Simulation summary

α-quartz SiO2 (space group P3221), N on O's site next to N on O's site, charge +1, spin 1/2, about C1 symmetry, nucleus: Si with 3 O at 1.59 to 1.62 Å and 1 N at 1.85 Å, 2.79 Å from the atom with the most spin / DD-PBE0 on HSE06 geometries / spin-up minus spin-down electron count in the atom's Voronoi cell 0.002 electrons
gas-phase reaction Al(CH3)2Cl + H2O2 → Al(CH3)2(OOH) + HCl / collision-limit rate theory on ωB97M-V//ωB97X-D3(BJ) (remark: this method missed its lab check on rates; no saddle was found, and the real rate may be far lower) / upper bound on log₁₀(k_∞/k_coll) at 100 °C -3.6 / upper bound on log₁₀(k_∞/k_coll) at 200 °C -3.1 / upper bound on log₁₀(k_∞/k_coll) at 300 °C -2.7 / upper bound on log₁₀(k_∞/k_coll) at 400 °C -2.5
MnP-type PdSi(010) with one C adatom per surface cell, 137 Å² surface cell / PBEsol + Boltzmann transport (remark: the same calculation in r2SCAN missed its lab check on pure metals) / diffuse scattering fraction 1 - p (0 for specular scattering) 0.770 / resistivity size-effect coefficient per surface, Δρ × t, thick-film limit, average over current directions 18.02 μΩ cm nm / (ρ − ρ_bulk)·d per surface of a thick film, current parallel to [100] 14.55 μΩ cm nm / (ρ − ρ_bulk)·d per surface of a thick film, current parallel to [001] 21.45 μΩ cm nm / diffuse scattering cross-section per defect, σ_diff 45.6 Å² / Δ(ρt) relative to the clean surface, per defect per nm² 10.66 μΩ cm nm
bare Rh(111) surface, Ga atom (in C2H5Ga; bonded to C, and to 3 Rh of the surface) of reacted GaEt3 (split into C2H5Ga (on Rh) and 2 × C2H5 (on Rh)), coverage 1.01 per nm² / r2SCAN+rVV10 (remark: other products may be lower) / bond length d(Ga-C) 1.97 Å / shortest Ga–Rh bond length to the surface 2.41 Å / longest adsorbate–surface Ga–Rh bond 2.60 Å / height h above the top non-H atom of the adsorbate-free slab 1.9 Å
Al2O3/In0.5Ga0.5As(001) stack (cation-terminated substrate), Al atom (bonded to 4 O at 1.78 to 2.12 Å; 1.7 Å from the defect's centre; 2.0 Å into the amorphous Al2O3 from the interface) at an O vacancy (charge 0; 3.3 Å into the amorphous Al2O3 from the interface) in a stack / PBEsol ΔSCF on HSE06 geometries (remark: atoms' shifts narrowly missed their lab check; one small model of the interface; the alloy is an ordered stand-in; the frozen core made Al's shifts 12% off in test molecules) / Al 2p core-level shift with respect to the mean binding energy in the interior of a-Al2O3 without the defect 0.05 eV / Al 2p initial-state shift with respect to the average binding energy in the interior of the amorphous Al2O3 without the defect 0.76 eV / final-state shift ΔE_FS(Al 2p) vs. the mean line inside a-Al2O3 without the defect -0.71 eV
YAl3N4 (space group No. 8), molybdenum dopant on an yttrium site (MoY), an ordered alloy, with the pure elements as reservoirs / hybrid DFT (HSE06) (remark: a hybrid suits this metal reservoir poorly; not checked against measurements) / formation energy in the -1 charge state with the Fermi level at the valence band maximum 6.89 eV
gas-phase dissociation InMe(NMe2)⁻ → InMe⁻ + NMe2 / ωB97M-V//ωB97X-D3(BJ) (remark: not checked against measurements) / dissociation energy at 0 K 2.54 eV
Cl-loss channel forming Mo(O)H⁻ in DEA to gaseous Mo(O)HCl / CCSD(T)//ωB97X-D3(BJ) (remark: not checked against measurements; some of this molecule's thresholds have a large triples correction; a ground state's spin is unsure) / thermochemical threshold at 0 K 3.49 eV
a-InGaZnO4 obtained at a quenching rate of 3 K ps⁻¹, Zn atom (bonded to 4 O; 3.54 Å from the defect) at interstitial H (charge +1; as a hydroxyl; nearest metals Ga at 2.3 Å, In at 2.5 Å, In at 2.8 Å, In at 3.1 Å and Zn at 3.2 Å) / LAK on r2SCAN geometries (remark: such values missed their lab check; a learned potential made the glass) / ⁶⁷Zn quadrupole coupling C_Q (eQV_zz/h) -16.6 MHz
CoSi2, (331) surface, fluorite structure, unreconstructed, terrace ending in a whole Si-Co-Si layer, vicinal to (111), third lowest-energy edge termination in PBEsol at midway chemical potentials, whose least coordinated atom is Co with 4 neighbours, with 1 fewer Si atom per period than the crystal and its terraces would have / RPBE on rescaled PBEsol geometries (remark: not checked against measurements) / surface energy γ (chemical potentials midway between the pure elements' limits) 1.88 J m-2
BCl3 adsorbed on bare bixbyite In2O3(111), coverage 0.56 per nm², intact / HSE06-D3//r2SCAN+rVV10 (remark: not checked against measurements; at best metastable, as a reacted form is lower in r2SCAN+rVV10) / electronic adsorption energy ΔE_ads, exothermic negative -2.72 eV
two-atom system of uncharged Sb and Xe in free space, lowest electronic state found, relative to the separate atoms / scalar-relativistic MP2 (remark: not checked against measurements) / E_int at R = 0.8 Å 795.1 eV / E_int at R = 0.9 Å 508.6 eV / E_int at R = 1 Å 328.2 eV / E_int at R = 1.1 Å 216.6 eV / E_int at R = 1.2 Å 147.0 eV / E_int at R = 1.3 Å 102.1 eV
tetragonal (P42/nmc) HfO2 with Al on 12.5% of the cation sites and compensating vacancies on 3.12% of the O sites, stress-free, one quasi-random Hf28Al4O62 cell / r2SCAN+rVV10 (remark: the tetragonal cell is distorted, and is tetragonal only on average) / ρ 9.644 g/cm3 / effective polar phonon wavenumber 233 cm^-1
a-Si3N4 with 4.3 NH2/nm² and 4.3 NH/nm², tetrakis(dimethylamido)molybdenum adsorbed on a full inhibitor layer of acetic acid (bound by AcOH + NH2* → C2H3O2* + NH3; 4.3 per nm²), less one molecule per cell,, 1.16 nm² cell / r2SCAN+rVV10 (remark: one patch of a glass that a learned potential made; the slab has a lower form) / closest N···H contact, N of the molecule to H of an inhibitor 2.49 Å / height of the precursor Mo atom above the topmost heavy atom of the undisturbed layer 1.9 Å / q_Bader of the adsorbed molecule 0.04 e
freestanding (0001)-oriented film of wurtzite GaN (P63mc, 4 cation layers thick), 2×2 cell, with 3 × (OH⁻ added on the positive face and H⁺ added on the negative face) per 35 Å² cell / r2SCAN+rVV10 (remark: not checked against measurements) / polar displacement in the middle of the film as a fraction of the bulk value, along the bulk displacement direction 111 % / abs. IP polar displacement, cations vs. anions, film center 0.021 Å / polar displacement of cations relative to anions at the film center, toward the positive surface 0.713 Å
OH(ads) on Mo(110), 1.12 nm² cell / rev-vdW-DF2 / surface work function at 0.9 adsorbates/nm² 4.45 eV / average QTAIM (Bader) charge per adsorbate at 0.9 nm⁻² -0.64 e / surface work function at 2.7 adsorbates/nm² 3.71 eV / average QTAIM (Bader) charge per adsorbate at 2.7 nm⁻² -0.65 e / surface work function at 5.3 adsorbates/nm² 2.81 eV / average QTAIM (Bader) charge per adsorbate at 5.3 nm⁻² -0.67 e